Calculated properties

MgIrZnSi (P6₃mc), Mössbauer signal from 193Ir nuclei
functional: r²SCAN
quadrupole splitting (Ir): -0.64 mm/s
field gradient Vzz (Ir): -4.13 ×10²¹ V/m²
field gradient's asymmetry (Ir): 0.00

TaNi₂Ir (P4/mmm), Mössbauer signal from 193Ir nuclei
functional: r²SCAN
quadrupole splitting (Ir): -1.75 mm/s
field gradient Vzz (Ir): -11.3 ×10²¹ V/m²
field gradient's asymmetry (Ir): 0.00